Within DFT-r2SCAN, NaYGeO$_4$ (space group Pnma) (at 300 K) is found to have a frequency below which phonons contribute 50% of κ$_L$ of 61 cm^-1 and a frequency below which phonons contribute 90% of κ$_L$ of 148 cm^-1.

Ag3VSe3S (space group R3m) was studied in r²SCAN+rVV10 and r²SCAN (remark: signs depend on the cell's orientation), where its piezoelectric coefficient d$_{15}$ equals 11.2 pC/N, its piezoelectric coefficient d$_{22}$ equals 8.4 pC/N, its piezoelectric coefficient d$_{31}$ equals 6.2 pC/N and its piezoelectric coefficient d$_{33}$ equals -10.7 pC/N.